When HfZrVN2 [Cm] is calculated with r2SCAN, the mean distance from the V site to its 3 nearest neighbours is 2.002 Å.